Computed values

With r2SCAN+rVV10, we obtain for a gain peak (mostly the symmetric Ge-H stretch of GeH3 bonded to Si) in the infrared difference spectrum (after less before, reacting groups only, field normal to the surface, 20 cm-1 line width) of the step GeH4(g) → GeH3* + H* (at the two atoms of one dimer (bare Si and bare Si)) on bare Si(001) slab with the (2×1) reconstruction (2.4 nm² cell) (remark: not checked against measurements; this method's intensities are noisy on Si and Ge, and weak ones by twofold or more; the product may have lower forms) a gain in integrated IR intensity per cell, taken as that of one line of matching height of 16 km/mol. Calculations on a gain peak (mostly the O-H stretch of hydrogen-bonded OH bonded to Si; the 3rd highest in wavenumber of 3 such) in the infrared difference spectrum (after less before, reacting groups only, field normal to the surface, 20 cm-1 line width) of the step O-H* + Si(nPr)(OMe)3 → O-Si(nPr)(OMe)2* + MeOH on low-cristobalite SiO2(101) (single-silanol coverage: 4.9 nm⁻²) (1.6 nm² cell) with r2SCAN+rVV10 (remark: not checked against measurements; the product may have lower forms) yield a gain in integrated IR intensity per cell, taken as that of one line of matching height of 250 km/mol.